Simulation summary

transformation of SiH2F2 plus H2O2 into H2O plus SiHF2(OH) under aqueous conditions, un-ionized molecules at 1 M in pure water, without explicit solvation | PBE0-D3(BJ)/SMD//B3LYP-D4 (remark: checked against only a few measurements) | free-energy change ΔG from reactants to products at 25 °C: -448.0 kJ mol⁻¹
Al3Y (space group P63/mmc), Al-Y divacancy | DFT (r2SCAN) (remark: not checked against measurements; a lower path may exist) | ΔVm (c axis): 5.7 Å3 | Vineyard prefactor of the jump rate, c-axis hop: 9.1 THz | magnitude of the imaginary frequency at the saddle point along c: 1.8 THz
reaction 1/2 [RuCl2(CO)3]2(g) + HCOOH(g) → Ru(s) + CO2(g) + 3 CO(g) + 2 HCl(g) | CCSD(T) with measured sublimation enthalpies | reaction enthalpy at 298 K: 1.96 eV
(101)-oriented α-cristobalite SiO2 with 4.9 single surface silanol groups per square nanometer, etch step (*O)3Sn(OH) + HCl(g) → (*O)3SnCl + H2O(g) (HCl replacing OH; Sn in place of the reacting Si atom), lateral cell size: 1.63 nm² | RPBE//r²SCAN+rVV10 (remark: r2SCAN+rVV10 missed its lab check on barriers; a higher saddle may lie on the way; the saddle covers only a later part of the step; the saddle covers only part of the step) | backward activation energy Ea,b (adsorbed products as reference): 0.28 eV
N2H4(ads) on surface-fluorinated monoclinic-phase HfO2(-111) with 18.3 F per 100 Å², adsorbed without dissociation, 0.76/nm² | r²SCAN+rVV10 (remark: the surface is metastable, as it has a lower form; a bond of the surface opens) | d_min(N_ads-Hf_surf): 2.42 Å | shortest hydrogen bond donated by the adsorbate's N-H group, H···F distance: 1.73 Å | largest change in N–N bond distance upon adsorption: 0.019 Å | largest N-H bond length change upon adsorption: 0.011 Å
isolated neutral Ru–W diatomic system, lowest electronic state found, unrestricted calculation | scalar-relativistic PBE0 (remark: unlike r2SCAN's) | net number of unpaired electrons at 0.6 Å: 2
Si(100)-(2×1) with H-Si-Si-H surface dimers (one H per dimer atom), reaction Ru(chd)(CO)3 → Ru(chd)(CO)2* + CO (Ru(chd)(CO)3 = tricarbonyl(1,3-cyclohexadiene)ruthenium), at a gas pressure of 10 Pa, in a 1.18 nm² simulation cell | transition-state theory on optB88-vdW//r²SCAN+rVV10 (remark: r2SCAN+rVV10 missed its lab check on sticking probabilities) | Arrhenius activation energy for reaction from the adsorbed state (250 °C): 1.39 eV | log10 of the forward rate constant from the adsorbed state (s⁻¹) at 250 °C: 0.3 | common logarithm of the rate coefficient for the reverse process (per second) at 250 °C: 5.9 | log10 of the reactive uptake coefficient at 250 °C: -12.2
gaseous CrCl⁻, septet, anion of: chromium monochloride | B2GP-PLYP-D3(BJ)//ωB97X-D3(BJ) (remark: the quintet is spin-contaminated, so the true gap may differ much; a ground state's spin is unsure) | quintet electronic energy relative to the septet: 0.15 eV
Ge–Si bond cleavage in GeH2(SiH3)-SiH3 (SiGe cluster model) by HF with HCl in aqueous solution, with 3 extra waters treated explicitly, 1 mol L⁻¹ preassembled etchant, direct pathway involving no adduct | r²SCAN-D4/SMD//B3LYP-D4 (remark: this method missed its lab check; ωB97M-V's barriers for Ge and SiGe are far above those from measured etch rates) | maximum Gibbs energy rise from the reactants or any minimum to a later transition state at 25 °C: 163.7 kJ mol⁻¹ | log₁₀(k_TST/s⁻¹) per bond (25 °C, [preassociated etchant] = 1 M): -15.9
WSi2 (space group I4/mmm), (102) surface, outer planes as cut: Si/Si/W/Si at depths of 0.0/0.4/0.8/1.2 Å, axes: 3.2 × 3.2 × 7.9 Å | r²SCAN+rVV10//rev-vdW-DF2 (remark: not checked against measurements) | E_surf (at mid-range chemical potentials): 3.0 J/m²
the aqueous conversion of [Cu(S2O3)(H2O)3] (square pyramidal, doublet, ligand bound by 1 S and 1 sulfuryl O) to [Cu(S2O3)(H2O)2] (square planar, doublet, ligand bound by 1 S and 1 sulfuryl O), balanced by liquid water; ligand, in any protonation state: thiosulfate | ωB97M-V/SMD//B3LYP-D4 with no outer waters (remark: not checked against measurements) | standard Gibbs energy change (ΔG°, 25 °C): 8.9 kJ mol⁻¹
IGZO (InGaZnO4) (space group P2/m), complex of nitrogen replacing oxygen and an oxygen vacancy, ordered-cation model, one O site coordinated by 2 Ga and 2 Zn at 2.03 Å on average, another O site by 3 In and 1 Zn at 2.12 Å on average, total magnetization 0 μB (q = +3) and 1 μB (q = +2) | HISS (remark: one charge is never the lowest (negative U); a lower electronic state was found; the pair isn't bound at some charges; one vibration describes it poorly; from an extrapolated curve; such barriers missed their lab check, and real ones can be far lower) | classical electron capture barrier at charge +3 from the configuration coordinate diagram: 0.80 eV
a shorted capacitor of polar (Pca21) Hf0.5Zr0.5O2 (111) between N-ended VN(111) electrodes, 6 cation planes thick, ordered alloy, rock-salt VN strained to fit the film, abrupt single-domain model, polarization counted from cubic fluorite, at the interface that the polarization points toward | r²SCAN+rVV10 (remark: not checked against measurements; the electrode is strained by up to 6.9%; an electrode reconstructed) | surface density of contacts between the film's Zr and the electrode's V: 6.6 per nm² | minimum distance between Zr in the film and V in the electrode: 2.97 Å | average contact length d_avg from zirconium in the film to vanadium in the electrode: 3.10 Å | surface density of contacts between the film's Hf and the electrode's V: 8.8 per nm² | minimum distance between Hf in the film and V in the electrode: 3.22 Å | average contact length d_avg from hafnium in the film to vanadium in the electrode: 3.44 Å
gaseous Fe(C4H6), name: (butadiene)iron | ωB97M-V without VV10//ωB97X-D3(BJ) (remark: not checked against measurements) | isotropic static electronic polarizability: 13.8 Å3
hydroxylated TiO2 (anatase) (001), 4.7 terminal OH/nm^2, reaction O-H* + O-TiCl3* → (O)2TiCl2* + HCl (later ligand exchange; following O-H* + TiCl4 → O-TiCl3* + HCl; the grafted Ti is bonded to one O and one OH of the surface), 1.28 nm² simulation cell | r²SCAN+rVV10 (remark: this method missed its lab check on barriers) | reaction barrier: 0.55 eV | energy barrier of the reverse surface reaction, from adsorbed products: 0.33 eV | overall reaction barrier, maximum energy rise from any state to a subsequent state, including product desorption: 0.55 eV
step Rh(CH2CHCHCH2)* + O* ⟶ CH2CHCHCH2O* + Rh* on the Rh(111) slab | harmonic transition-state theory on r²SCAN+rVV10//rev-vdW-DF2 (remark: the same calculation in rev-vdW-DF2 missed its lab check on barriers; the saddle is only one stage's, and another may be higher; DFT didn't follow the whole path; the slab's lower magnetic state isn't used) | log10(kf/s⁻¹) at 200 °C, per site at unit coverages: -5.2 | log10(kf/s⁻¹) at 300 °C, per site at unit coverages: -2.1 | log10(kf/s⁻¹) at 400 °C, per site at unit coverages: 0.0 | base-10 logarithm of the per-site reverse rate constant in s⁻¹ at 300 °C and unit coverages: 5.6
MoO2F2 + Al(C2H5)3 → MoO2(C2H5)F + Al(C2H5)2F (gas-phase ligand exchange) | CCSD(T)//ωB97X-D3(BJ) (remark: not checked against measurements) | enthalpy of reaction at 298 K: -97.8 kJ mol⁻¹
the reaction MoO2I* → MoOI* + O* on Si-terminated hexagonal MoSi2(10-11) | harmonic transition-state theory on rev-vdW-DF2 (remark: this method missed its lab check on barriers; no saddle, as the path falls straight to the products) | lg(k_fwd/s⁻¹) at 200 °C: 3.2 | lg(k_fwd/s⁻¹) at 300 °C: 4.9 | lg(k_fwd/s⁻¹) at 400 °C: 6.0 | base-10 logarithm of the per-site reverse rate constant in s⁻¹ at 300 °C and unit coverages: 4.2
gaseous TeF, name: tellurium monofluoride | CCSD(T)//ωB97X-D3(BJ) (remark: not checked against measurements) | VIE: 9.16 eV | adiabatic ionization energy: 9.12 eV | VEA: 2.01 eV | anion vertical electron detachment energy (VEDE): 2.18 eV
CHCHCC adsorbed on Si-terminated PtSi(011) (axes b < a < c) | r²SCAN+rVV10//rev-vdW-DF2 (remark: the same calculation in rev-vdW-DF2 missed its lab check) | E_f (vs. CH4(g), H2(g)): 6.12 eV
wurtzite Al0.67Sc0.33N with 8.33% La on the cation sublattice, (0001) layer under equibiaxial strain of -2%, one Al28Sc16La4N48 special quasi-random cell, domain-wall-free polarity inversion through the h-BN-like layered structure | DFT (LDA) (remark: not checked against measurements) | ΔE(reversed − initial), same dopant site occupancy: 13.0 meV per formula unit | spontaneous polarisation along c, taken as half the switched charge: 116.2 μC cm⁻²
Al8Mo3 (space group C2/m), Al–Mo vacancy pair, beta = 101° | DFT-PBEsol (remark: not checked against measurements) | complex binding energy (positive if bound) for Al vacancy and Mo vacancy: 0.79 eV
gaseous RuCpEt⁻, anion of: (cyclopentadienyl)(ethyl)ruthenium | ωB97M-V//ωB97X-D3(BJ) | spin multiplicity of the ground state: 2
reaction Ir(CO)(N2)(g) + e⁻ → Ir(N2)(g) + CO⁺(g) + 2e⁻ | CCSD(T)//ωB97X-D3(BJ) (remark: not checked against measurements) | minimum energy thermochemically required for the reaction at 0 K: 16.82 eV